With rev-vdW-DF2, we obtain for tetragonal GePbO₂ (space group P4mm, no. 99) (remark: doubtful) a ρ of 7.841 g/cc.

With PBE, we obtain for rhombohedral TaVC₂ (space group R3̄m, no. 166) a ρ of 10.40 g/cc, an average distance from each atom to its closest neighbor of 2.154 Å, a lattice parameter a of 3.082 Å, a cell length c of 14.90 Å and a ⟨dNN⟩ (Ta site, 6-fold coordination) of 2.203 Å.

Calculations on trigonal ordered GeS₁.₅Te₀.₅ (space group P3m1, no. 156) with PBE+D3(BJ) yield a ρ of 4.844 g/cc, an average distance from each atom to its closest neighbor of 2.518 Å, a lattice parameter a of 3.430 Å, a cell length c of 12.41 Å and a ⟨dNN⟩ (Ge site, 6-fold coordination) of 2.574 Å.

Calculations on Sr2SnNbO6 (space group P4/mmm) with PBEsol yield a ρ of 5.991 g/cc, an average distance from each atom to its closest neighbor of 2.186 Å, a lattice parameter a of 4.052 Å, a cell length c of 8.150 Å and a ⟨dNN⟩ (Sn site, 6-fold coordination) of 2.043 Å.

Calculations on Ca3VCAs2 (space group P-6m2) with PBEsol yield a ρ of 3.664 g/cc, an average distance from each atom to its closest neighbor of 2.563 Å, a lattice parameter a of 3.686 Å, a cell length c of 12.83 Å and a ⟨dNN⟩ (V site, 3-fold coordination) of 2.128 Å.

With PBE, we obtain for trigonal Mg₄Sn₃SiAs₈ (space group P3m1, no. 156) a ρ of 4.061 g/cc, an average distance from each atom to its closest neighbor of 2.523 Å, a lattice parameter a of 8.545 Å, a cell length c of 6.988 Å and a mean first-shell distance at the As site of 2.569 Å.

With PBEsol, we obtain for tetragonal BaCaSn₂O₆ (space group P4/mmm, no. 123) a ρ of 6.256 g/cc, an average distance from each atom to its closest neighbor of 2.194 Å, a lattice parameter a of 4.079 Å, a cell length c of 8.148 Å and a ⟨dNN⟩ (Sn site, 6-fold coordination) of 2.039 Å.

With r2SCAN+D3(BJ), we obtain for orthorhombic AlB₇P₈ (space group Pmm2, no. 25) a ρ of 2.126 g/cc, an average distance from each atom to its closest neighbor of 1.880 Å, a lattice parameter a of 3.271 Å, a b of 14.54 Å, a cell length c of 5.753 Å and a mean first-shell distance at the P site of 1.884 Å.